Simulation summary

alpha-Al2O3 (R-3c), Mg on Al's site next to Zr on Al's site, charge +1, spin 1/2, about C1 symmetry, nucleus: Zr with 6 O at 1.98 to 2.18 Å, part of the defect, 4.33 Å from the atom with the most spin by PBEsol on HSE06 geometries (remark: the isotropic part lacks core polarization) → b(⁹¹Zr) (axial hf coupling, A∥ = a + 2b) -0.97 MHz
initially clean Ir(100) after adsorption of 10.2 F atoms per nm², reaction 1/2 F2(g) → F(surface), 1.18 nm² slab cell by RPBE//r²SCAN+rVV10 (remark: r2SCAN+rVV10 missed its lab check) → coverage-averaged reaction energy, 0 → this coverage -2.18 eV, mean differential reaction energy over the coverage step from 6.8 per nm² to this coverage -1.91 eV
hydroxylated monoclinic HfO2(001), with 7.6 bridging OH per nm², band of the antisymmetric Hf-O stretch of OH bonded to two Hf (mixed with the bend of OH bonded to two Hf; symmetric Hf-O stretch of OH bonded to two Hf; 3 modes per cell) at the reacting site before the step O-H* + MoO2Cl2 → O-MoO2Cl* + HCl, 1.1 nm² cell by GGA-PBEsol → average length of the stretching bonds 2.148 Å
amorphous Ga-Zn mixed oxide with a molar Ga-to-Zn ratio of 5:1, H on metal at an O vacancy holding one H (charge -1; with two electrons trapped on metals) by r²SCAN (remark: such values missed their lab check, which had only other elements; a learned potential made the glass; some sites include a lasting rearrangement of the glass) → ²H NQCC magnitude abs(C_Q), averaged over the 8 sites where it is bonded to 1 Ga and 1 Zn 0.065 MHz
beta-N4Si3 (P63/m, hexagonal), P_{Si}-Ge_{Si} pair, charge 0, spin 1/2, about C1 symmetry, nucleus: N with 2 Si at 1.70 to 1.71 Å and 1 Ge at 1.86 Å, 1.86 Å from the atom with the most spin by HSE06 (remark: this charge is never the stable one) → isotropic part of the nitrogen-14 hyperfine tensor 15.3 MHz, ¹⁴N dipolar HFCC A_dip (A∥ = A_iso + 2A_dip) 1.38 MHz, ¹⁴N nuclear quadrupole coupling constant -2.49 MHz, asymmetry parameter of the electric-field-gradient (EFG) tensor 0.43, site spin magnetisation (Voronoi-cell integration) 0.030 electrons, l = 0 projected spin population in the atom's PAW sphere 0.005 electrons
the first intermediate in the aqueous cleavage of the Si-O bond of SiF3-OSi(OH)3 (a cluster model of SiO2) by water (helped by F⁻), 3 further explicit waters, etchant at 1 mol/L, associative path; at this point: adduct by ωB97M-V/SMD//B3LYP-D4 → WBI(Si–O_leaving) 0.67, net atomic charge of the silicon centre from intrinsic atomic orbitals 2.00 e, intrinsic atomic orbital (IAO) charge of the departing oxygen -1.03 e
aqueous cleavage of the Ge-O bond in Ge(GeH3)(OH)2-OGeH3 (cluster model of germanium's native oxide) by OH⁻, 1 M etchant, 3 more waters treated explicitly, associative channel by ωB97M-V/SMD//B3LYP-D4 (remark: this method missed its lab check) → ΔEel(separated reactants → reactant complex) -70.5 kJ/mol, ΔE_elec of TS1 (Ge-O formation) vs. separated reactants -46.5 kJ/mol, electronic energy of INT (adduct) relative to infinitely separated reactants -70.6 kJ/mol, electronic energy of the second saddle point (Ge-O breaking) relative to the separated-reactant asymptote -52.1 kJ/mol, electronic energy of the post-reactive complex measured from the reactants at infinite separation -60.3 kJ/mol
amorphous In-Ga-Zn-O (In:Ga:Zn = 1:4:1), Zn atom (bonded to 4 O; 2.36 Å from the defect) at interstitial H (charge -1; as a hydroxyl; nearest metals Zn at 2.4 Å, Ga at 2.4 Å, Ga at 2.4 Å, Ga at 2.5 Å and Ga at 2.7 Å) by LAK on r²SCAN geometries (remark: such values missed their lab check; a learned potential made the glass; metals trap two of the electrons, and in HSE06 such forms are almost never as stable as charge +1; includes a lasting rearrangement of the glass) → nuclear quadrupole coupling constant C_Q of ⁶⁷Zn 21.9 MHz
amorphous Ga-Zn mixed oxide with a molar Ga-to-Zn ratio of 1:5, O atom (bonded to 1 Ga and 2 Zn at 1.81 to 1.93 Å), non-defective cell, melt-quench realization 5 by r²SCAN with semicore states (remark: such values missed their lab check; a learned potential made the glass) → NQCC C_Q for ¹⁷O 3.95 MHz
Al(CH3)3 on the Al-terminated (110) surface of Al3Ti precovered with 10.0 Cl/nm², slab cell with a surface area of 1.4 nm² by rev-vdW-DF2 (remark: this method missed its lab check on clean surfaces; the surface itself rearranges; an adsorbed state may be short-lived; the layer has a lower arrangement that the search missed; may include a further rebuilding of the surface; it binds differently on the clean surface) → E_ads − E_ads(clean surface), positive if weaker 0.38 eV
the reaction Al(N(CH3)2)(Me-amd)* → Al(N(CH3)2)* + Me-amd* on Al-terminated NiAl(100), Me-amd: N,N'-dimethylacetamidinate by r²SCAN+rVV10//rev-vdW-DF2 (remark: this method puts whole depositions too far uphill) → energy change of the surface reaction, each species adsorbed on its own -0.08 eV
W (Im-3m, cubic), random substitution of tungsten by silver, concentration of 6.0 per 100 host sites by LDA on PBEsol geometries → N(EF) 0.49 states/(eV atom)
(11-20) face of alpha-AlF3, reaction AlBr* + F* + HBr(g) → AlBr2* + HF(g) at a top Al atom (originally bonded to 5 F), 1.39 nm² slab cell by HSE06-D3(BJ)//r²SCAN+rVV10 (remark: not checked against measurements; a state may be metastable) → reaction energy of ligand uptake 0.68 eV
gaseous Co(acac)(CO), name: (acetylacetonato)(carbonyl)cobalt by binary-encounter-Bethe (BEB) theory on G0W0 levels//ωB97X-D3(BJ) (remark: not checked against measurements) → total electron-impact ionization cross section at 50 eV 20.7 Å², total electron-impact ionization cross section at 70 eV 22.6 Å², total electron-impact ionization cross section at 100 eV 22.8 Å², total electron-impact ionization cross section at 200 eV 19.4 Å², total electron-impact ionization cross section at 500 eV 12.2 Å², total electron-impact ionization cross section at 1000 eV 7.62 Å²
amorphous In-Ga-Zn-O (In:Ga:Zn = 2:1:1), O atom (bonded to 2 In, 1 Ga and 1 Zn; 3.87 Å from the defect) at an O vacancy with one H 2.1 Å away (charge -1; as H on metal; the missing O was bonded to 2 In and 1 Ga; the metals nearest to the vacant site are Ga at 1.5 Å, In at 1.7 Å, In at 2.3 Å, Ga at 3.8 Å and In at 3.9 Å) by HSE06 on r²SCAN geometries (remark: such values missed their lab check; a learned potential made the glass; metals trap two of the electrons, and in HSE06 such forms are almost never as stable as charge +1) → NQCC C_Q for ¹⁷O 2.27 MHz
4H-CSi, Mg_{Si} defect, 4H stacking, defect charge -1, approximate C3v local symmetry by r²SCAN → mean bond length d_Mg–C from the defect Mg to its 3 nearest C atoms (96-atom host supercell, 1×1×1 k-mesh) 2.071 Å, net integrated spin magnetization 1 μB
polar orthorhombic (Pca21) HfO2 with Y on 6.25% of the cation sites and compensating vacancies on 1.56% of the O sites, (111) film at +1% biaxial strain, one quasi-random Hf30Y2O63 cell, lowest unconstrained path found for polarization reversal in 32 formula units by r²SCAN+rVV10 (remark: the saddle is unconfirmed) → volume per cation site (TS) 33.61 Å3, calculated band-gap energy (at the transition state) 4.4 eV
diamond-cubic Ge (Fd-3m, cubic), Fe_{i} defect, at the measured lattice, charge +1, spin 3/2, about C3v symmetry, nucleus: Ge with 4 Ge at 2.45 to 2.52 Å and 1 Fe at 2.52 Å, 2.52 Å from the atom with the most spin, mean of 3 alike by DD-PBE0 on HSE06 geometries (remark: the isotropic part lacks core polarization) → isotropic ⁷³Ge hyperfine constant -0.23 MHz, anisotropic ⁷³Ge hyperfine coupling constant b (A∥ = a + 2b) 0.59 MHz
amorphous In-Zn mixed oxide with a molar In-to-Zn ratio of 5:1, O atom (bonded to 4 In; 2.45 Å from the defect) at an O vacancy (charge +2; the missing O was bonded to 3 In and 1 Zn; nearest metals Zn at 2.1 Å, In at 2.4 Å, In at 2.5 Å, In at 2.6 Å and In at 3.1 Å) by r²SCAN (remark: not checked against measurements; a learned potential made the glass; without the cell's charged background, about 0.2 eV higher per unit of positive charge; with the core hole its sign may differ) → initial-state oxygen 1s core-electron binding energy minus its mean value in the film without defects 0.66 eV, ΔEB(O 1s, initial state) with respect to the same site in the defect-free cell 0.48 eV
Ag (Fm-3m, cubic), vacancy-mediated Sb diffusion, substitutional on the Ag site, paired with V_Ag by optB86b-vdW on r²SCAN geometries (remark: not checked against measurements) → activation energy for migration in three dimensions 0.68 eV, peak energy of the highest impurity–vacancy exchange step, measured from the most strongly bound impurity–vacancy pair 0.52 eV, impurity–vacancy binding energy (positive if attractive) 0.18 eV
an O vacancy holding one H in amorphous In-Ga oxide (In:Ga = 2:1), 18 sampled sites that can trap electrons, Fermi level at the conduction band minimum by HISS (remark: a learned potential made the glass; not checked against measurements) → site fraction with stable q = +1 100 %
Mg replacing Al at the Σ = 11 (113)[1-10] symmetrical tilt grain boundary in Cu3Au-type Al3Sc, number of solute atoms per unit GB area = 0.9 nm⁻² by LAK + Landauer transport (remark: the same calculation in r2SCAN missed its lab check on pure metals' clean boundaries; may not be converged) → excess specific resistance relative to the clean boundary -0.030 fΩ m², RA 1.75 fΩ m², mean probability of electron backscattering at the interface 49.9 %, ballistic Landauer conductance per unit area 0.2860 ×10¹⁵ S/m²
the gas-phase insertion B(CH3)3 + SiHCl → CH3B(CH3)SiHClCH3 by PW6B95-D3(BJ)//ωB97X-D3(BJ) → heat of reaction ΔH at 298 K -169.0 kJ/mol
formation of AlCl2* and Cl* from AlCl3* on the Al/Ir-terminated IrAl(110) slab with PF3 preadsorbed at a surface density of 2.9 nm⁻², slab cell with a surface area of 1.02 nm² by harmonic transition-state theory on RPBE//rev-vdW-DF2 (remark: may be too fast, as any rise to the separated fragments isn't counted) → log10(k1/s⁻¹), forward step, T = 200 °C 9.7, log10(k1/s⁻¹), forward step, T = 300 °C 10.3, log10(k1/s⁻¹), forward step, T = 400 °C 10.7, log₁₀ of the reaction probability per gas-surface collision at 300 °C, without blocking by the layer -2.6